Simulation summary

Crystal & System & Functional & Remark & Log10 of the reverse rate constant in s⁻¹ (250 °C) \\
\hline
amorphous HfO$_{2}$ slab terminated by 6.7 F per nm² & reaction HfCl4 → HfCl3* + Cl*, 1.19 nm² cell, gas at 10 Pa & transition-state theory on r²SCAN+rVV10 & this method missed its lab check on sticking probabilities; a lower path may exist; an unconfirmed saddle; one patch of a glass that a learned potential made; the saddle may be that of another motion; the slab has a lower form; with estimated vibrations & 7.5 \\